Formula  Space group  Theory  Remark  Magnetic moment per atom [Bohr magnetons per atom]
sodium triniobate  P2_1/m, No. 11  DFT (r2SCAN)  -  0.00
AcAlO3  Pm-3m, No. 221  hybrid DFT (HSE06)  -  0.00
Hg2BeTe3  Cmc21  DFT (r2SCAN)  -  0.00
ZnFeCrO4  Imma, No. 74  r²SCAN+U  -  0.29
Ag2S  Cmcm  DFT (r2SCAN)  -  0.00
dirubidium rhodizonate  C2/m, No. 12  DFT (r2SCAN)  -  0.00
Be2Sn2SbP3  C2, No. 5  DFT (r2SCAN)  -  0.00
TcCuAl2  P4/mmm  DFT (r2SCAN)  -  0.00
ZnHfO3  R3c, No. 161  DFT (r2SCAN)  -  0.00
FeCo3B4  Pm, No. 6  DFT (r2SCAN)  the magnetic order is undecided  0.13
Mg16ZrSn8Ge7P32  I-4, No. 82  r²SCANh  -  0.00
La2PSe  R-3m, No. 166  r²SCAN+rVV10  -  0.00
LaRhSi3  I4mm, No. 107  DFT (r2SCAN)  -  0.00
Sc4TiN5  R-3m  r²SCAN+rVV10  -  0.00
Ca2PtRhO6  P2_1/c, No. 14  DFT (r2SCAN)  the magnetic order is undecided  0.00
Li4CaMg8  I4/mmm, No. 139  r²SCAN+rVV10  -  0.00
Mn2Fe  I4/mmm, No. 139  DFT (r2SCAN)  -  0.00
ordered Sn0.875Si0.125O2  C2, No. 5  r²SCANh  -  0.00
CuGa2AsTe2  Cc, No. 9  hybrid DFT (HSE06)  -  0.00
Ag2InGaS4  I-4, No. 82  r²SCAN+rVV10  -  0.00
Zn15BeTi16O48  R3  r²SCANh  -  0.00
Cu8Zn16GaAl7S32  I-42m  B3LYP  -  0.00
Ca47TiSn16O16  I4/mmm  DFT (r2SCAN)  -  0.00
LaRu4B4  P4_2/n, No. 86  DFT (r2SCAN)  -  0.00